First-principles data

Cd3HgS4 [Pm, monoclinic], Mg_Hg defect, 1/4 substitution
functional: r2SCANh+SOC
calculated maximum bandgap in the neighbourhood of the Fermi energy: 1.939 eV
calculated E_gap (HOMO-LUMO): 1.939 eV

rutile SnO2, As_O defect, dopant: As, 6.25%
functional: DFT (r2SCAN)
a-axis lattice constant: 4.882 Å
unit cell dimension c: 3.258 Å
doped-site bond distance d_avg, averaged over the 3 nearest neighbours: 2.443 Å
lattice volume change on a per-atom basis: 6.981 %

AgHg2BSe4(100) surface [I-4, tetragonal], film thickness 8.6 Å
functional: hybrid DFT (HSE06)
calculated E_g (direct): 1.660 eV

NiCu2Al [I4/mmm, tetragonal], Ge_Al defect, dopant: Ge, 20%
functional: hybrid DFT (HSE06)
DOS within ~0.4 eV of E_F: 0.291 states/eV per atom

CsNiC2N2Cl [I4/mmm, tetragonal]
functional: hybrid DFT (HSE06)
remark: doubtful: the step to a band edge, which was taken from another method's bands, may not hold here
calculated maximum bandgap in the neighbourhood of the Fermi energy: 3.431 eV
calculated E_gap (HOMO-LUMO): 3.431 eV

LiAs(001) surface [P2_1/c, monoclinic], film thickness 9.4 Å
functional: DFT (r2SCAN)
surface energy per unit area: 0.29 J/m²

SrCuInS3 [Cmcm]
functional: MS0
calculated maximum bandgap in the neighbourhood of the Fermi energy: 0.981 eV
calculated E_gap (HOMO-LUMO): 0.981 eV

Co2Pt, (001)-oriented slab, ~11 Å thick, outermost Co replaced by Fe
functional: DFT (PBEsol)
net magnetization: 1.53 μB per atom

NbRh5In4 [P4/mmm, tetragonal]
functional: hybrid DFT (HSE06)
calculated E_gap: 0.00 eV

Na3LaCl6(10-10) surface [R-3, rhombohedral], film thickness 8.1 Å
functional: DFT (r2SCAN)
average distance from each atom to its closest neighbor: 2.726 Å
slab thickness between the outermost nuclei: 6.888 Å
separation of the closest pair of atoms: 2.628 Å

URuB4(010) surface [Cmmm, orthorhombic], film thickness 14.0 Å
functional: PBEsol+SOC
work function Φ: 3.29 eV

2H-Ge, Bi_Ge defect, 1/48 substitution
functional: MS-B86bl
remark: doubtful: it includes the strain energy of another functional's geometry
energy of substitution: 1.13 eV

Ti4Ga5Sn(110) surface [P4/m, tetragonal], film thickness 9.0 Å
functional: hybrid DFT (HSE06)
calculated E_gap: 0.00 eV

Pd3AuSn2Sb6 [R-3], (0001) surface, 11.3 Å film
functional: r2SCAN+SOC
work function Φ: 4.38 eV

Mn2Co4AlGe [R-3m, rhombohedral], Cu_Mn defect, 1/8 substitution
functional: DFT (r2SCAN)
DOS within ~0.4 eV of E_F: 0.499 states/eV per atom
spin polarization ratio near the Fermi energy: 21.99 %
total spin magnetic moment of the cell: 36.09 μB
maximum spin magnetic moment on a single atom: 3.173 μB

CdCN2(11-20) surface [R-3m, rhombohedral], film thickness 15.9 Å
functional: sX-LDA
electron affinity χ: 2.76 eV

RbKCuAs [P2_1/m, monoclinic], Ba_Rb defect, 1/8 substitution
functional: hybrid DFT (HSE06)
calculated maximum bandgap in the neighbourhood of the Fermi energy: 1.689 eV
calculated E_gap (HOMO-LUMO): 0.000 eV

Ag4GaSn [C2/m, monoclinic], Va_Ag^0 defect (next to 7 Ag, 1 Ga and 4 Sn), periodic cell with 24 atoms
functional: DFT (PBEsol)
DOS within ~0.4 eV of E_F: 0.285 states/eV per atom

ThS2 [Fm-3m], (110) surface, 11.7 Å film
functional: hybrid DFT (HSE06)
surface energy per unit area: 0.70 J/m²

Co2Ni3 [I4/mmm, tetragonal]
functional: hybrid DFT (HSE06)
maximum spin magnetic moment on a single atom: 2.135 μB

KCuTe [P-6m2]
functional: DFT (r2SCAN)
formation energy: -0.70 eV/atom

ThCu2P2(11-20) surface [P-3m1, trigonal], film thickness 5.9 Å
functional: hybrid DFT (HSE06)
calculated E_gap: 0.54 eV

SrMg8Zn4 [I4/mmm, tetragonal], Va_Sr^0 defect, periodic cell with 52 atoms
functional: DFT (PBEsol)
DOS within ~0.4 eV of E_F: 0.410 states/eV per atom

SrBiFeTiO6 [R3, rhombohedral]
functional: hybrid DFT (HSE06)
remark: not the ground state
calculated maximum bandgap in the neighbourhood of the Fermi energy: 3.481 eV
calculated E_gap (HOMO-LUMO): 3.481 eV
maximum spin magnetic moment on a single atom: 4.138 μB